DFT results

Formula  Symmetry  Case  Functional  Remark  Result
Fe6CoRh  P4/mmm  -  r²SCAN with spin–orbit coupling  -  magnetocrystalline anisotropy energy per unit volume -0.035 MJ/m³; magnetocrystalline anisotropy energy -0.0030 meV per magnetic atom
rubidium lutetium oxide RbLuO2  R-3m  Cl_O  r²SCAN with HSE06 band edges  further charges may be stable  transition level ε(+1/0) measured from the VBM 4.98 eV